Simulation summary

* entrance-channel complex of the gas-phase MoCl5 + Si(OOH)(OSiH3)3 → Mo(OOSi(OSiH3)3)Cl4 + HCl reaction, doublet; second reactant: a molecular model of a hydroperoxide; surface modeled: silica: ωB97X-D3(BJ) Mo-Cl internuclear distance for the bond broken in going from reactants to products 2.35 Å, MBO of the Mo–Cl bond that breaks in the reaction 0.98, H-O internuclear distance for the bond broken in going from reactants to products 0.98 Å, MBO of the H–O bond that breaks in the reaction 0.90, distance between the Mo and O atoms that become bonded in the reaction 3.16 Å, MBO of the Mo–O bond that forms in the reaction 0.03
* gas-phase reaction MoCl5 + Si(OOH)(OSiH3)3 → Mo(OOSi(OSiH3)3)Cl4 + HCl, second reactant: a molecular model of a hydroperoxide; surface modeled: silica: ωB97X-D3(BJ) bond length r(Mo–Cl) (reactant 1, reacting bond) 2.28 Å, Mayer bond order (MBO) of the reactive Mo–Cl bond in the first reactant 1.13, q(Mo) (Hirshfeld, reactant 1) 0.65 e, internuclear distance of the reacting H–O bond in the second reactant 0.97 Å, second-reactant Mayer bond order for the H–O bond that undergoes reaction 0.96
* silyl-transfer reaction MoOCl4 + Si2Cl6 → MoO(SiCl3)Cl3 + SiCl4 in the gas phase: ωB97X-D3(BJ) bond length r(Mo–Cl) (reactant 1, reacting bond) 2.27 Å, Mayer bond order (MBO) of the reactive Mo–Cl bond in the first reactant 1.09, q(Mo) (Hirshfeld, reactant 1) 0.82 e, bond length r(Si–Si) for the reacting bond of reactant 2 2.31 Å, Mayer bond order of the reactive silicon–silicon bond in reactant 2 0.90, second reactant's Hirshfeld charge on the reaction-site silicon atom 0.24 e
* gaseous MoCl2Br3⁻, triplet, anion of: tribromodichloromolybdenum: ωB97X-D3(BJ) central atom–ligand distance d(Mo–Cl) 2.258 Å, shortest Mo–Br bond length (central atom to ligand) 2.406 Å, center-to-ligand d_max(Mo–Br) 2.523 Å, narrowest Br–Mo–Br angle 90 degrees, ∠(Br–Mo–Br)_max 180 degrees, Br-Mo-Cl bond angle (min.) 90 degrees
* the gas-phase abstraction MoO2Cl2 + CH3 → MoO2Cl + CH3Cl: ωB97X-D3(BJ) bond length r(Mo–Cl) (reactant 1, reacting bond) 2.24 Å, Mayer bond order (MBO) of the reactive Mo–Cl bond in the first reactant 1.00, q(Mo) (Hirshfeld, reactant 1) 0.89 e
* gas-phase conversion of MoOCl4 to MoO(CH3O)Cl3 via protonolysis by CH3OH with release of HCl: ωB97X-D3(BJ) bond length r(Mo–Cl) (reactant 1, reacting bond) 2.27 Å, Mayer bond order (MBO) of the reactive Mo–Cl bond in the first reactant 1.09, q(Mo) (Hirshfeld, reactant 1) 0.82 e, internuclear distance of the reacting H–O bond in the second reactant 0.96 Å, second-reactant Mayer bond order for the H–O bond that undergoes reaction 0.98
* the product complex of the gas-phase ligand exchange MoO2Cl2 + Al(N(CH3)2)3 → MoO2(N(CH3)2)Cl + Al(N(CH3)2)2Cl, singlet: ωB97X-D3(BJ) Mo-Cl internuclear distance for the bond broken in going from reactants to products 4.07 Å, MBO of the Mo–Cl bond that breaks in the reaction 0.00, Al-N internuclear distance for the bond broken in going from reactants to products 3.86 Å, MBO of the Al–N bond that breaks in the reaction 0.00, distance between the Mo and N atoms that become bonded in the reaction 1.87 Å, MBO of the Mo–N bond that forms in the reaction 1.26
* bimolecular gas-phase exchange MoCl5 + AlH(CH3)2 → MoHCl4 + Al(CH3)2Cl: ωB97X-D3(BJ) bond length r(Mo–Cl) (reactant 1, reacting bond) 2.28 Å, Mayer bond order (MBO) of the reactive Mo–Cl bond in the first reactant 1.13, q(Mo) (Hirshfeld, reactant 1) 0.65 e, internuclear distance of the reacting Al–H bond in the second reactant 1.59 Å, second-reactant Mayer bond order for the Al–H bond that undergoes reaction 0.94, Hirshfeld charge of the aluminum atom in the second reactant 0.55 e
* TS(MoOCl4 + SiHCl3 → MoO(SiCl3)Cl3 + HCl, gas-phase silylation), via the spin-singlet route: ωB97X-V interatomic distance R(Mo-Cl) of the cleaving bond 2.68 Å, Mayer bond order of the breaking Mo–Cl bond 0.58, interatomic distance R(H-Si) of the cleaving bond 1.73 Å, Mayer bond order of the breaking H–Si bond 0.34, Mo-Si distance (forming bond) 2.95 Å, MBO of the forming Mo–Si bond 0.47
* gas-phase reaction between MoOCl3 and SiH3 yielding MoOCl2 and SiH3Cl by abstraction: ωB97X-D3(BJ) bond length r(Mo–Cl) (reactant 1, reacting bond) 2.24 Å, Mayer bond order (MBO) of the reactive Mo–Cl bond in the first reactant 1.09, q(Mo) (Hirshfeld, reactant 1) 0.76 e
* bimolecular gas-phase exchange MoOCl3 + AlH3 → MoH(O)Cl2 + AlH2Cl: ωB97X-D3(BJ) bond length r(Mo–Cl) (reactant 1, reacting bond) 2.24 Å, Mayer bond order (MBO) of the reactive Mo–Cl bond in the first reactant 1.09, q(Mo) (Hirshfeld, reactant 1) 0.76 e, internuclear distance of the reacting Al–H bond in the second reactant 1.59 Å, second-reactant Mayer bond order for the Al–H bond that undergoes reaction 0.95, Hirshfeld charge of the aluminum atom in the second reactant 0.49 e
* the reactant complex of the gas-phase protolysis MoOCl4 + N2H4 → MoO(NH2NH)Cl3 + HCl, singlet: ωB97X-D3(BJ) Mo-Cl internuclear distance for the bond broken in going from reactants to products 2.30 Å, MBO of the Mo–Cl bond that breaks in the reaction 1.04, H-N internuclear distance for the bond broken in going from reactants to products 1.02 Å, MBO of the H–N bond that breaks in the reaction 0.98, distance between the Mo and N atoms that become bonded in the reaction 2.42 Å, MBO of the Mo–N bond that forms in the reaction 0.42
* pre-abstraction complex for MoO2Cl2 + SiCl3 → MoO2Cl + SiCl4 (gas phase), doublet spin state: ωB97X-D3(BJ) Mo-Cl internuclear distance for the bond broken in going from reactants to products 2.24 Å, MBO of the Mo–Cl bond that breaks in the reaction 1.03, distance between the Si and Cl atoms that become bonded in the reaction 4.42 Å, MBO of the Si–Cl bond that forms in the reaction 0.00
* first-order saddle point on the gas-phase ligand-exchange pathway from MoOCl3 + SiH(CH3)3 to MoH(O)Cl2 + SiCl(CH3)3, doublet pathway: ωB97X-D3(BJ) interatomic distance R(Mo-Cl) of the cleaving bond 2.38 Å, Mayer bond order of the breaking Mo–Cl bond 0.70, interatomic distance R(Si-H) of the cleaving bond 1.76 Å, Mayer bond order of the breaking Si–H bond 0.32, Mo-H distance (forming bond) 1.74 Å, MBO of the forming Mo–H bond 0.57
* the gas-phase reaction MoCl5 + cyclo[CH2SiH2CH2SiH2] → Mo(CH2SiH2CH2SiH2Cl)Cl4, second reactant: a molecular model of a carbosilane ring of two Si; surface modeled: a low-k organosilicate: ωB97X-D3(BJ) bond length r(Mo–Cl) (reactant 1, reacting bond) 2.28 Å, Mayer bond order (MBO) of the reactive Mo–Cl bond in the first reactant 1.13, q(Mo) (Hirshfeld, reactant 1) 0.65 e, internuclear distance of the reacting Si–C bond in the second reactant 1.89 Å, second-reactant Mayer bond order for the Si–C bond that undergoes reaction 1.03, second reactant's Hirshfeld charge on the reaction-site silicon atom 0.34 e
* gas-phase MoOCl3···AlH(CH3)2 adduct formed prior to ligand exchange to MoH(O)Cl2 and Al(CH3)2Cl, doublet spin state: ωB97X-D3(BJ) Mo-Cl internuclear distance for the bond broken in going from reactants to products 2.25 Å, MBO of the Mo–Cl bond that breaks in the reaction 1.11, Al-H internuclear distance for the bond broken in going from reactants to products 1.78 Å, MBO of the Al–H bond that breaks in the reaction 0.38, distance between the Mo and H atoms that become bonded in the reaction 1.84 Å, MBO of the Mo–H bond that forms in the reaction 0.54
* gaseous MoCl(NH2)⁻, sextet, anion of: amidochloromolybdenum: ωB97X-D3(BJ) (remark: a ground state's spin is unsure) Mo–Cl interatomic distance 2.484 Å, Mo–N interatomic distance 2.107 Å, angle Cl-Mo-N 175 degrees
* insertion MoOCl4(g) + SiH2(g) → MoO(SiH2Cl)Cl3(g): ωB97X-D3(BJ) bond length r(Mo–Cl) (reactant 1, reacting bond) 2.27 Å, Mayer bond order (MBO) of the reactive Mo–Cl bond in the first reactant 1.09, q(Mo) (Hirshfeld, reactant 1) 0.82 e
* the reactant complex of the gas-phase ligand exchange MoCp2Cl2 + AlH3 → MoHCp2Cl + AlH2Cl, singlet: ωB97X-D3(BJ) Mo-Cl internuclear distance for the bond broken in going from reactants to products 2.48 Å, MBO of the Mo–Cl bond that breaks in the reaction 0.71, Al-H internuclear distance for the bond broken in going from reactants to products 1.61 Å, MBO of the Al–H bond that breaks in the reaction 0.90, distance between the Mo and H atoms that become bonded in the reaction 3.71 Å, MBO of the Mo–H bond that forms in the reaction 0.00